Relaxed structures from a DFT study of an ordered monolayer of C6H6O (R-OH → RO* + H*, R = phenyl, H* on a surface anion) on bare tetragonal SrTiO3(001), TiO2-ended

They can include metastable forms, forms that only their symmetry keeps from distorting, and reference structures, such as a clean host or a free molecule. Many lattices were held, and may come from another functional. Learned potentials proposed many of the starting structures, and made any amorphous part.

A slab (18 C, 18 H, 35 O, 8 Sr and 12 Ti atoms), relaxed in rev-vdW-DF2 with the first 20 atoms held:
91
Lattice="5.5023 0 0 0 11.0046 0 0 0 36" pbc="T T F"
O 1.368 1.44 1.019
O 4.113 1.425 1.011
O 1.376 4.192 1.007
O 4.133 4.176 1
O 1.368 6.943 1.019
O 4.113 6.927 1.011
O 1.376 9.694 1.007
O 4.133 9.678 1
Ti 2.747 2.672 1.094
Ti 5.495 5.42 1.092
Ti 2.747 8.175 1.094
Ti 5.495 10.922 1.092
Sr 5.501 2.709 2.84
Sr 2.739 5.46 2.839
Sr 5.501 8.211 2.84
Sr 2.739 10.963 2.839
O 5.492 0.015 2.94
O 2.755 2.787 2.94
O 5.492 5.518 2.94
O 2.755 8.289 2.94
O 4.06 9.712 4.844
O 4.193 1.432 4.884
O 4.057 4.188 4.866
O 4.183 6.954 4.887
O 1.303 9.59 4.938
Ti 5.481 10.989 4.852
O 1.416 1.318 4.981
Ti 2.755 2.758 4.981
O 1.321 4.072 4.955
Ti 5.471 5.489 4.966
O 1.425 6.836 4.992
Ti 2.755 8.247 4.981
Sr 2.76 0.021 6.774
Sr 5.482 2.823 6.819
Sr 5.475 8.213 6.82
O 2.891 2.719 6.907
O 5.367 5.438 6.881
Sr 2.726 5.536 6.86
O 2.878 8.348 6.892
O 5.348 10.902 6.901
O 1.167 1.488 8.623
O 1.498 4.236 8.635
O 1.238 7.012 8.653
Ti 0.162 10.959 8.681
O 3.981 6.699 8.795
O 1.611 9.811 8.754
Ti 2.53 2.816 8.964
O 4.347 3.746 9.022
Ti 5.496 5.618 8.957
Ti 2.682 8.156 8.988
O 3.877 0.907 9.057
O 4.523 9.309 9.152
H 3.32 0.328 9.622
H 5.071 8.705 9.698
H 4.777 3.396 9.832
H 5.422 1.527 10.692
O 2.337 2.632 10.811
O 0.171 5.445 10.767
O 2.619 8.281 10.815
C 0.402 1.492 11.67
H 4.944 7.516 11.736
C 1.662 2.097 11.851
H 2.4 6.118 11.946
C 3.086 8.57 12.045
C 0.443 5.238 12.071
H 4.046 4.303 12.438
C 4.335 8.072 12.452
H 4.266 0.429 12.587
C 1.656 5.682 12.613
H 1.337 9.704 12.611
C 5.232 0.915 12.749
C 4.982 4.637 12.891
C 2.294 9.299 12.944
C 2.204 2.155 13.145
H 3.173 2.629 13.293
C 4.745 8.228 13.774
C 0.271 0.983 14.033
C 1.867 5.59 13.989
H 0.196 7.8 14.089
C 1.501 1.619 14.22
C 5.218 4.522 14.259
C 2.721 9.451 14.263
H 2.798 5.978 14.409
C 3.934 8.903 14.689
C 0.899 5.016 14.817
H 5.236 0.544 14.876
H 4.463 4.056 14.898
H 2.084 9.992 14.966
H 1.931 1.696 15.223
H 4.248 9.003 15.731
H 1.069 4.947 15.894

A slab (18 C, 18 H, 35 O, 8 Sr and 12 Ti atoms), relaxed in rev-vdW-DF2 with the first 20 atoms held:
91
Lattice="-5.5023 5.5023 0 -5.5023 -5.5023 0 0 0 36" pbc="T T F"
O -6.892 -4.077 1.011
O -4.134 -4.062 1.019
O -9.629 -1.311 1.007
O -6.871 -1.326 1
O -4.126 -1.31 1.007
O -1.369 -1.326 1
O -6.892 1.425 1.011
O -4.134 1.44 1.019
Ti -5.509 -0.082 1.092
Ti -8.258 2.672 1.094
Ti -2.755 2.672 1.094
Ti -5.51 5.42 1.092
Sr -5.503 -2.794 2.84
Sr -8.266 -0.042 2.839
Sr -2.763 -0.042 2.839
Sr -5.503 2.709 2.84
O -5.512 -5.487 2.94
O -8.249 -2.715 2.94
O -2.747 -2.715 2.94
O -5.512 0.015 2.94
O -6.81 -4.034 4.915
O -4.213 -1.454 4.863
O -6.968 -1.281 4.861
O -1.466 -1.29 4.868
Ti -2.767 2.742 4.867
O -4.208 4.043 4.9
Ti -2.766 -2.748 4.958
Ti -5.529 -0.04 4.976
Ti -0.031 -0.024 4.968
O -9.562 1.307 4.953
O -4.044 1.318 4.996
O -6.799 1.45 4.977
Sr -5.5 -2.782 6.796
Sr -8.325 0.019 6.816
Sr -2.762 -0.017 6.848
Sr -5.567 2.783 6.817
O -8.115 -2.6 6.87
O -2.741 -2.634 6.895
O -5.472 -0.185 6.922
O -5.554 5.419 6.884
O -4.223 1.546 8.605
O -4.275 -3.963 8.679
O -7.011 1.154 8.66
Ti -2.824 2.779 8.675
O -1.521 1.19 8.795
O -9.342 -1.24 8.863
Ti -5.49 0.152 8.936
Ti -5.537 -5.374 9.018
O -3.715 -1.124 9.002
Ti -8.277 2.565 8.967
O -6.516 3.795 8.989
O -6.513 -1.704 9.097
H -5.935 -2.306 9.614
H -3.264 -0.667 9.747
H -6.007 3.327 9.685
H -8.206 -0.164 10.672
O -5.241 0.294 10.746
O -8.205 2.463 10.811
O -5.57 -5.37 10.852
H -5.906 -2.918 11.745
C -8.098 0.239 11.679
H -4.747 2.677 11.714
C -8.096 1.627 11.872
C -4.764 0.536 11.978
C -5.845 -5.04 12.126
C -4.577 1.855 12.417
C -5.969 -3.697 12.509
H -4.578 -1.548 12.472
H -7.965 -1.683 12.621
C -7.972 -0.602 12.778
C -4.49 -0.53 12.846
H -5.916 3.921 12.787
C -5.963 4.961 13.099
C -7.983 2.158 13.164
H -2.484 -2.263 13.291
C -4.215 2.095 13.741
C -6.125 -3.371 13.856
H -6.187 -2.321 14.145
C -7.861 -0.081 14.071
H -4.101 3.124 14.088
C -4.126 -0.276 14.164
C -7.869 1.302 14.258
C -0.62 -0.206 14.439
C -4.011 1.036 14.625
C -6.181 -4.369 14.829
H -3.935 -1.116 14.838
H -7.77 -0.75 14.931
H -6.195 4.498 15.184
H -7.782 1.721 15.264
H -3.737 1.234 15.663
H -6.288 -4.102 15.883

A slab (18 C, 18 H, 35 O, 8 Sr and 12 Ti atoms), relaxed in rev-vdW-DF2 with the first 20 atoms held:
91
Lattice="5.5023 0 0 0 11.0046 0 0 0 36" pbc="T T F"
O 1.368 1.44 1.019
O 4.113 1.425 1.011
O 1.376 4.192 1.007
O 4.133 4.176 1
O 1.368 6.943 1.019
O 4.113 6.927 1.011
O 1.376 9.694 1.007
O 4.133 9.678 1
Ti 2.747 2.672 1.094
Ti 5.495 5.42 1.092
Ti 2.747 8.175 1.094
Ti 5.495 10.922 1.092
Sr 5.501 2.709 2.84
Sr 2.739 5.46 2.839
Sr 5.501 8.211 2.84
Sr 2.739 10.963 2.839
O 5.492 0.015 2.94
O 2.755 2.787 2.94
O 5.492 5.518 2.94
O 2.755 8.289 2.94
O 1.308 6.955 4.843
O 4.07 1.315 4.875
O 1.305 1.443 4.858
O 4.064 6.831 4.912
O 1.426 9.72 4.913
Ti 5.49 10.998 4.85
Ti 2.724 2.728 4.989
O 4.179 4.074 4.993
O 1.444 4.184 4.955
Ti 5.489 5.482 4.975
Ti 2.725 8.205 4.961
O 4.197 9.593 4.995
Sr 2.735 10.98 6.742
Sr 5.491 8.193 6.807
O 0.068 0.169 6.902
O 2.743 2.564 6.93
Sr 5.45 2.809 6.857
Sr 2.712 5.53 6.885
O 0.092 5.59 6.878
O 2.669 8.213 6.875
O 3.989 4.24 8.648
O 4.277 7.038 8.701
O 3.994 9.861 8.668
Ti 0.05 10.852 8.68
O 1.211 3.916 8.761
O 1.216 9.44 8.752
Ti 2.842 8.333 8.946
Ti 2.674 2.909 8.989
Ti 5.33 5.514 8.971
O 1.648 6.609 9.001
O 1.805 0.987 9.058
O 4.644 1.574 9.142
H 2.418 0.451 9.607
H 5.146 2.168 9.739
H 2.066 6.167 9.772
O 2.804 2.827 10.825
O 5.394 5.524 10.802
O 2.905 8.476 10.767
H 5.156 9.73 11.286
H 2.197 4.867 11.875
C 3.231 9.01 11.957
C 3.018 2.52 12.116
H 4.977 3.412 12.131
C 0.245 5.76 12.082
C 4.455 9.68 12.126
H 1.104 1.554 12.377
C 1.492 5.336 12.564
H 3.862 6.671 12.565
C 4.207 2.932 12.736
C 2.023 1.88 12.871
H 1.433 8.29 12.905
C 4.831 6.363 12.953
C 2.369 8.832 13.051
C 4.801 10.174 13.382
H 0.257 10.679 13.511
C 1.787 5.466 13.921
C 4.356 2.796 14.115
C 2.193 1.733 14.246
H 2.742 5.091 14.293
C 5.15 6.517 14.301
C 2.743 9.309 14.304
C 3.956 9.982 14.476
H 5.266 3.171 14.589
H 1.407 1.252 14.834
C 0.871 6.055 14.795
C 3.344 2.212 14.879
H 4.424 6.989 14.967
H 2.074 9.149 15.155
H 4.242 10.359 15.46
H 1.111 6.152 15.857
H 3.453 2.12 15.962

A slab (6 C, 6 H, 17 O, 4 Sr and 6 Ti atoms), relaxed in rev-vdW-DF2 with the first 10 atoms held:
39
Lattice="5.5023 0 0 0 5.5023 0 0 0 36" pbc="T T F"
O 1.368 1.44 1.019
O 4.113 1.425 1.011
O 1.376 4.192 1.007
O 4.133 4.176 1
Ti 2.747 2.672 1.094
Ti 5.495 5.42 1.092
Sr 5.501 2.709 2.84
Sr 2.739 5.46 2.839
O 5.492 0.015 2.94
O 2.755 2.787 2.94
O 1.301 4.077 4.823
O 1.431 1.322 4.907
O 4.058 4.22 4.921
Ti 5.497 5.448 4.884
O 4.192 1.447 5.022
Ti 2.726 2.724 4.991
Sr 2.721 5.48 6.84
Sr 5.484 2.725 6.866
O 2.641 2.893 6.883
O 0.168 5.379 6.897
O 4.062 1.301 8.541
Ti 5.381 5.502 8.73
O 1.303 1.551 8.791
O 4.285 4.076 8.773
Ti 2.761 2.635 8.984
O 1.614 4.41 9.225
H 2.223 5.024 9.691
H 0.092 1.334 10.737
O 3.138 2.359 10.808
C 4.867 0.767 11.336
C 3.582 1.328 11.541
H 0.709 4.652 11.829
C 5.235 5.103 12.02
C 2.754 0.774 12.532
H 1.792 1.249 12.729
C 4.373 4.516 12.946
C 3.149 5.131 13.222
H 4.657 3.593 13.455
H 2.48 4.703 13.973

A slab (6 C, 6 H, 17 O, 4 Sr and 6 Ti atoms), relaxed in rev-vdW-DF2 with the first 10 atoms held:
39
Lattice="5.5023 0 0 0 5.5023 0 0 0 36" pbc="T T F"
O 1.368 1.44 1.019
O 4.113 1.425 1.011
O 1.376 4.192 1.007
O 4.133 4.176 1
Ti 2.747 2.672 1.094
Ti 5.495 5.42 1.092
Sr 5.501 2.709 2.84
Sr 2.739 5.46 2.839
O 5.492 0.015 2.94
O 2.755 2.787 2.94
O 4.075 1.336 4.817
O 1.31 1.444 4.913
O 4.177 4.098 4.914
Ti 5.476 5.471 4.884
Ti 2.751 2.693 4.989
O 1.41 4.202 5.022
Sr 5.476 2.723 6.834
O 5.356 0.17 6.888
O 2.89 2.656 6.887
Sr 2.735 5.466 6.865
O 1.308 4.08 8.526
Ti 0.004 5.397 8.719
O 1.524 1.3 8.773
O 4.08 4.289 8.805
Ti 2.601 2.748 8.987
O 4.382 1.603 9.213
H 5.008 2.198 9.678
O 2.315 3.138 10.803
H 5.389 4.26 10.808
C 0.661 4.788 11.382
C 1.935 4.193 11.539
H 4.852 0.901 11.942
C 0.333 0.447 12.092
C 2.804 4.72 12.508
H 3.76 4.223 12.674
C 1.233 1.004 12.999
C 2.453 0.361 13.225
H 0.982 1.922 13.535
H 3.152 0.762 13.963

A slab (6 C, 6 H, 17 O, 4 Sr and 6 Ti atoms), relaxed in rev-vdW-DF2 with the first 10 atoms held:
39
Lattice="5.5023 0 0 0 5.5023 0 0 0 36" pbc="T T F"
O 1.368 1.44 1.019
O 4.113 1.425 1.011
O 1.376 4.192 1.007
O 4.133 4.176 1
Ti 2.747 2.672 1.094
Ti 5.495 5.42 1.092
Sr 5.501 2.709 2.84
Sr 2.739 5.46 2.839
O 5.492 0.015 2.94
O 2.755 2.787 2.94
O 1.462 1.308 4.831
O 4.206 1.493 4.925
Ti 2.744 2.698 4.873
O 1.286 4.052 4.904
O 4.028 4.224 5.019
Ti 0.011 5.465 5
O 0.102 0.114 6.896
Sr 0.005 2.72 6.852
O 2.583 2.671 6.883
Sr 2.759 5.474 6.889
O 4.18 4.036 8.629
Ti 2.838 2.75 8.699
O 3.934 1.32 8.76
O 1.459 4.297 8.88
Ti 5.491 5.373 9.018
O 1.122 1.688 9.123
H 0.535 2.271 9.65
O 5.171 5.49 10.832
H 2.81 4.586 11.537
C 4.329 0.61 11.689
C 3.101 0.019 12.021
H 0.147 2.296 12.004
C 4.692 1.839 12.266
C 2.273 0.625 12.962
H 1.321 0.154 13.217
C 3.849 2.439 13.203
C 2.642 1.833 13.563
H 4.139 3.391 13.654
H 1.988 2.302 14.301

A slab (12 C, 12 H, 50 O, 12 Sr and 18 Ti atoms), relaxed in rev-vdW-DF2 with the first 30 atoms held:
104
Lattice="-5.5023 11.0046 0 -5.5023 -5.5023 0 0 0 36" pbc="T T F"
O -4.134 -4.062 1.019
O -6.871 -1.326 1
O -4.126 -1.311 1.007
O -1.369 -1.326 1
O -6.892 1.425 1.011
O -4.134 1.44 1.019
O -1.39 1.425 1.011
O -9.629 4.192 1.007
O -6.871 4.176 1
O -4.126 4.192 1.007
O -6.892 6.927 1.011
O -4.134 6.943 1.019
Ti -5.51 -0.082 1.092
Ti -8.258 2.672 1.094
Ti -2.755 2.672 1.094
Ti -5.51 5.42 1.092
Ti -8.258 8.175 1.094
Ti -5.51 10.922 1.092
Sr -5.503 -2.794 2.84
Sr -2.763 -0.042 2.839
Sr -5.503 2.709 2.84
Sr -8.266 5.46 2.839
Sr -2.763 5.46 2.839
Sr -5.503 8.211 2.84
O -2.747 -2.715 2.94
O -5.512 0.015 2.94
O -0.01 0.015 2.94
O -8.249 2.787 2.94
O -2.747 2.787 2.94
O -5.512 5.518 2.94
O -6.766 1.484 4.839
O -1.471 -1.262 4.895
Ti -5.537 -0.021 4.91
O -4.027 1.294 4.859
O -1.284 1.52 4.882
Ti -8.287 2.711 4.927
Ti -2.773 2.693 4.887
O -4.198 4.055 4.939
Ti -5.55 5.495 4.885
O -9.527 6.792 4.865
O -4.016 6.781 4.875
O -6.749 6.978 4.879
O -4.236 -1.432 4.984
O -6.969 -1.26 5.032
O -9.696 4.028 4.99
O -6.953 4.223 4.958
Ti -8.269 8.22 4.971
Ti -5.522 10.981 4.976
O -0.052 0.092 6.842
Sr -5.573 2.81 6.834
O -8.204 8.209 6.838
Sr -5.448 -2.856 6.933
Sr -2.719 -0.081 6.887
O -5.509 0.258 6.949
O -8.135 2.58 6.901
O -2.862 2.616 6.934
O -5.465 5.536 6.891
Sr -2.827 5.503 6.855
Sr -5.597 8.285 6.95
Sr -8.331 5.525 6.951
O -4.172 -1.365 8.614
O -9.653 4.073 8.566
O -6.959 -1.263 8.722
O -1.409 -1.287 8.687
Ti -5.484 -0.132 8.749
Ti -2.742 2.813 8.737
Ti -5.567 5.466 8.734
O -9.567 6.876 8.71
Ti -8.404 2.786 8.782
O -6.904 4.18 8.77
O -1.343 1.483 8.938
O -4.195 3.986 8.87
O -3.983 6.781 8.856
O -6.773 6.921 8.876
Ti -0.119 0.003 8.984
Ti -8.257 8.151 8.976
O -6.598 1.559 9.208
O -3.942 1.216 9.359
H -6.029 2.176 9.718
H -3.299 0.633 9.823
O -2.943 -2.42 10.789
O -10.653 5.236 10.795
H -5.546 -2.311 10.954
H -4.691 8.173 11.001
C -9.354 3.3 11.309
C -9.531 4.705 11.308
C -5.032 -1.491 11.465
C -3.619 -1.478 11.461
H -8.016 1.659 11.733
C -8.14 2.745 11.736
C -8.503 5.524 11.796
H -8.643 6.605 11.795
C -2.929 -0.463 12.149
H -1.836 -0.457 12.119
H -6.827 -0.542 12.19
C -5.733 -0.51 12.172
C -7.099 3.574 12.175
C -7.301 4.956 12.221
H -6.147 3.143 12.487
H -6.505 5.611 12.587
C -5.046 0.486 12.875
C -3.649 0.503 12.856
H -3.106 1.278 13.403
H -5.599 1.23 13.45

A slab (12 C, 12 H, 50 O, 12 Sr and 18 Ti atoms), relaxed in rev-vdW-DF2 with the first 30 atoms held:
104
Lattice="-5.5023 11.0046 0 -5.5023 -5.5023 0 0 0 36" pbc="T T F"
O -4.134 -4.062 1.019
O -6.871 -1.326 1
O -4.126 -1.311 1.007
O -1.369 -1.326 1
O -6.892 1.425 1.011
O -4.134 1.44 1.019
O -1.39 1.425 1.011
O -9.629 4.192 1.007
O -6.871 4.176 1
O -4.126 4.192 1.007
O -6.892 6.927 1.011
O -4.134 6.943 1.019
Ti -5.51 -0.082 1.092
Ti -8.258 2.672 1.094
Ti -2.755 2.672 1.094
Ti -5.51 5.42 1.092
Ti -8.258 8.175 1.094
Ti -5.51 10.922 1.092
Sr -5.503 -2.794 2.84
Sr -2.763 -0.042 2.839
Sr -5.503 2.709 2.84
Sr -8.266 5.46 2.839
Sr -2.763 5.46 2.839
Sr -5.503 8.211 2.84
O -2.747 -2.715 2.94
O -5.512 0.015 2.94
O -0.01 0.015 2.94
O -8.249 2.787 2.94
O -2.747 2.787 2.94
O -5.512 5.518 2.94
O -4.016 6.778 4.828
Ti -2.794 -2.789 4.886
Ti -5.538 -0.005 4.912
Ti -0.055 -0.007 4.918
O -4.007 1.263 4.85
O -6.738 1.493 4.867
O -1.251 1.502 4.874
Ti -5.535 5.485 4.878
O -9.517 6.785 4.859
O -6.77 7.001 4.858
O -4.211 -1.471 4.983
O -6.96 -1.256 4.979
O -1.47 -1.266 4.964
Ti -8.283 2.687 5.007
Ti -2.789 2.701 4.987
O -9.707 4.049 4.98
O -4.232 4.055 4.96
O -6.955 4.247 5.025
Sr -5.558 8.314 6.848
O -5.51 -5.394 6.873
Sr -5.588 -2.766 6.92
O -5.467 0.155 6.913
O -8.241 2.543 6.904
Sr -5.527 2.715 6.929
O -2.793 2.671 6.872
Sr -2.796 5.441 6.872
Sr -8.352 5.468 6.853
O -5.421 5.74 6.887
O -8.212 8.128 6.887
Sr -2.795 0.026 6.964
O -6.922 -1.251 8.606
O -9.682 4.035 8.568
O -6.908 4.21 8.606
O -4.212 4.126 8.737
Ti -5.564 5.487 8.682
Ti -8.25 8.139 8.722
O -4.132 -1.431 8.763
O -1.41 -1.31 8.758
Ti -5.478 -0.155 8.778
Ti -0.134 0.047 8.79
O -1.303 1.444 8.817
O -9.524 6.813 8.881
O -4.065 1.353 8.963
Ti -2.862 2.732 9.008
Ti -8.326 2.962 9.001
O -6.721 6.974 8.96
O -6.683 1.526 9.215
O -3.886 6.7 9.192
H -3.286 6.128 9.724
H -6.045 2.042 9.758
H -5.441 -2.09 10.845
O -2.547 3.14 10.837
O -8.423 3.464 10.826
H -5.541 9.057 10.815
C -5.063 9.942 11.241
C -5.977 -1.247 11.288
C -7.389 -1.325 11.379
C -9.154 4.458 11.354
H -4.205 -0.085 11.711
H -1.412 -0.024 11.662
C -0.321 0.004 11.743
C -5.295 -0.133 11.791
C -8.083 -0.282 12.014
C -8.534 5.545 11.991
H -3.668 5.151 12.105
H -7.444 5.559 12.071
C -5.197 -4.417 12.37
C -6 0.916 12.396
C -7.388 0.826 12.513
C -9.307 6.594 12.493
H -5.792 -3.593 12.764
H -5.466 1.79 12.774
H -7.947 1.639 12.979
H -8.811 7.434 12.989

A slab (12 C, 12 H, 50 O, 12 Sr and 18 Ti atoms), relaxed in rev-vdW-DF2 with the first 30 atoms held:
104
Lattice="-5.5023 11.0046 0 -5.5023 -5.5023 0 0 0 36" pbc="T T F"
O -4.134 -4.062 1.019
O -6.871 -1.326 1
O -4.126 -1.311 1.007
O -1.369 -1.326 1
O -6.892 1.425 1.011
O -4.134 1.44 1.019
O -1.39 1.425 1.011
O -9.629 4.192 1.007
O -6.871 4.176 1
O -4.126 4.192 1.007
O -6.892 6.927 1.011
O -4.134 6.943 1.019
Ti -5.51 -0.082 1.092
Ti -8.258 2.672 1.094
Ti -2.755 2.672 1.094
Ti -5.51 5.42 1.092
Ti -8.258 8.175 1.094
Ti -5.51 10.922 1.092
Sr -5.503 -2.794 2.84
Sr -2.763 -0.042 2.839
Sr -5.503 2.709 2.84
Sr -8.266 5.46 2.839
Sr -2.763 5.46 2.839
Sr -5.503 8.211 2.84
O -2.747 -2.715 2.94
O -5.512 0.015 2.94
O -0.01 0.015 2.94
O -8.249 2.787 2.94
O -2.747 2.787 2.94
O -5.512 5.518 2.94
O -6.745 1.502 4.844
O -1.251 1.518 4.845
O -6.981 -1.249 4.938
O -1.498 -1.249 4.919
Ti -5.546 -0.034 4.899
O -4.008 1.276 4.915
Ti -8.271 2.706 4.893
Ti -2.761 2.687 4.912
O -6.99 4.239 4.927
O -9.51 6.791 4.906
O -4.005 6.783 4.883
O -6.766 7.028 4.862
Ti -8.256 8.205 4.884
O -4.239 -1.453 4.992
Ti -0.036 -0.031 5.004
O -9.714 4.021 5.02
O -4.209 4.027 4.997
Ti -5.545 5.48 4.985
Sr -5.516 -2.828 6.893
Sr -2.751 -0.039 6.919
O -5.586 0.126 6.921
O -0.087 0.105 6.88
O -8.109 2.595 6.896
O -2.623 2.632 6.912
Sr -5.543 2.783 6.872
Sr -8.284 5.476 6.938
Sr -2.843 5.458 6.87
O -5.572 5.596 6.854
O -8.207 8.226 6.883
Sr -5.544 8.224 6.941
O -9.632 4.086 8.636
O -4.165 4.11 8.566
Ti -5.487 -0.109 8.742
Ti -8.35 2.729 8.731
Ti -8.275 8.179 8.725
O -4.16 -1.386 8.807
O -6.916 -1.255 8.838
O -1.425 -1.27 8.795
Ti -2.918 2.803 8.769
O -6.9 4.149 8.765
O -4.015 6.846 8.768
O -9.574 6.894 8.793
O -4.056 1.37 8.851
O -6.813 6.969 8.914
Ti -5.607 5.483 8.988
Ti -5.5 10.87 9.054
O -1.209 1.593 9.189
O -6.715 1.516 9.328
H -6.08 -3.285 9.608
H -6.102 2.141 9.779
O -5.236 5.153 10.808
O -10.681 5.21 10.867
H -5.174 8.078 10.853
H -2.676 4.607 10.997
C -3.332 3.813 11.364
C -4.732 4.036 11.354
C -4.567 8.534 11.638
C -10.016 4.436 11.743
H -1.739 2.454 11.906
C -2.82 2.619 11.887
C -5.584 3.062 11.896
H -6.658 3.257 11.924
C -3.677 1.637 12.397
C -5.053 1.875 12.411
H -3.964 6.656 12.488
C -3.896 7.743 12.575
H -3.268 0.705 12.79
H -5.735 1.127 12.828
C -9.272 5.029 12.778
H -9.23 6.119 12.838
C -8.675 2.831 13.614
C -8.615 4.226 13.707
H -8.16 2.21 14.35
H -8.041 4.695 14.51

A slab (12 C, 12 H, 50 O, 12 Sr and 18 Ti atoms), relaxed in rev-vdW-DF2 with the first 30 atoms held:
104
Lattice="-5.5023 11.0046 0 -5.5023 -5.5023 0 0 0 36" pbc="T T F"
O -4.134 -4.062 1.019
O -6.871 -1.326 1
O -4.126 -1.311 1.007
O -1.369 -1.326 1
O -6.892 1.425 1.011
O -4.134 1.44 1.019
O -1.39 1.425 1.011
O -9.629 4.192 1.007
O -6.871 4.176 1
O -4.126 4.192 1.007
O -6.892 6.927 1.011
O -4.134 6.943 1.019
Ti -5.51 -0.082 1.092
Ti -8.258 2.672 1.094
Ti -2.755 2.672 1.094
Ti -5.51 5.42 1.092
Ti -8.258 8.175 1.094
Ti -5.51 10.922 1.092
Sr -5.503 -2.794 2.84
Sr -2.763 -0.042 2.839
Sr -5.503 2.709 2.84
Sr -8.266 5.46 2.839
Sr -2.763 5.46 2.839
Sr -5.503 8.211 2.84
O -2.747 -2.715 2.94
O -5.512 0.015 2.94
O -0.01 0.015 2.94
O -8.249 2.787 2.94
O -2.747 2.787 2.94
O -5.512 5.518 2.94
O -4.243 4.019 4.835
O -4.261 -1.464 4.853
O -6.996 -1.234 4.943
O -1.489 -1.249 4.901
Ti -5.511 -0.054 4.89
O -4.012 1.28 4.921
Ti -8.29 2.723 4.89
Ti -2.778 2.719 4.913
O -9.727 3.999 4.878
Ti -5.525 5.46 4.919
O -9.511 6.771 4.872
O -3.995 6.763 4.894
O -6.756 1.499 4.967
O -1.281 1.522 4.98
O -6.983 4.25 4.955
O -6.744 6.985 5.016
Ti -8.268 8.229 4.985
Ti -5.512 10.975 4.968
O -10.934 5.472 6.84
Sr -5.483 -2.814 6.914
O -2.866 -2.644 6.854
Sr -2.709 -0.072 6.901
O -5.4 -0.033 6.926
Sr -5.521 2.735 6.873
O -8.281 2.765 6.894
O -2.882 2.903 6.915
O -5.31 5.379 6.917
Sr -8.338 5.528 6.921
Sr -2.76 5.504 6.862
Sr -5.547 8.287 6.932
O -1.413 1.35 8.593
O -6.884 6.831 8.555
O -4.151 -3.995 8.738
Ti -8.331 2.749 8.734
O -6.839 9.607 8.688
O -6.737 -1.404 8.838
Ti -5.611 0.049 8.753
O -6.911 1.345 8.839
Ti -2.701 2.623 8.762
O -6.737 4.076 8.802
Ti -5.606 5.497 8.773
O -4.157 1.51 8.878
O -9.53 4.21 8.868
O -4.128 6.959 8.875
Ti -8.241 8.127 9.015
Ti -5.535 10.905 8.964
O -3.887 4.339 9.244
O -3.965 -1.143 9.291
H -3.255 5.002 9.599
H -3.347 -0.526 9.746
O -0.376 0.182 10.783
O -7.861 7.774 10.826
H -6.146 -2.736 11
H -5.353 7.052 11.097
C -7.454 6.601 11.35
C -1.383 0.784 11.432
C -6.076 6.282 11.383
C -1.448 2.194 11.469
C -8.389 5.67 11.821
H -9.448 5.923 11.787
H -4.603 4.782 11.881
C -5.666 5.026 11.853
H -2.316 -1.07 12.026
C -2.379 0.021 12.066
C -2.488 2.82 12.161
H -2.508 3.912 12.22
C -6.606 4.083 12.276
C -7.962 4.421 12.271
H -6.284 3.096 12.61
H -8.708 3.701 12.621
C -3.413 0.669 12.746
C -3.474 2.063 12.803
H -4.176 0.07 13.251
H -4.268 2.559 13.362
